{"compound": "clean Si(001)-2×1", "system": "reaction Si3H8(g) → SiH(SiH3)2* + H* (dissociative adsorption) at the two atoms of one dimer (bare Ge and bare Ge), 2.36 nm² cell", "method": "r2SCAN+rVV10", "length of the newly formed Si-Ge bond in the product [Å]": 2.39, "length of the newly formed H-Ge bond in the product [Å]": 1.54}
{"compound": "Ge(100)-p(2×2) (bare surface, buckled dimers)", "system": "reaction SiHCl3 → SiHCl2* + Cl*, 1.28 nm² supercell", "method": "r2SCAN+rVV10", "Si–Ge bond length of the newly formed bond in the product [Å]": 2.37, "Cl–Ge bond length of the newly formed bond in the product [Å]": 2.20}